At the HSE06 level, a S–B defect pair (S$_{\mathrm{Si}}$–B$_{\mathrm{Si}}$) in c-silicon (charge 0, spin 1/2, about C3v symmetry, nucleus: Si with 4 Si at 2.35 to 2.36 Å, 5.58 Å from the atom with the most spin, mean of 3 alike) (remark: probably depends on the cell's size; the isotropic part lacks core polarization) shows a weakest principal silicon-29 hyperfine coupling of -26.3 MHz, a middle principal silicon-29 HFC value by magnitude of -26.4 MHz and a ²⁹Si principal hyperfine coupling constant of largest magnitude of -29.4 MHz.